First-principles data

HSE run on wurtzite AlN, beryllium-on-aluminum substitution adjacent to an interstitial hydrogen atom, charge -1, spin 1/2, about Cs symmetry, nucleus: Al with 4 N at 1.87 to 1.91 Å, 3.86 Å from the atom with the most spin, mean of 2 alike (remark: this charge is never the stable one; the isotropic part lacks core polarization) finished: ²⁷Al principal hyperfine constant Aii (smallest in magnitude) = 41.0 MHz, intermediate-magnitude principal value of the ²⁷Al hyperfine tensor = 41.1 MHz, ²⁷Al principal hyperfine constant Aii (largest in magnitude) = 52.0 MHz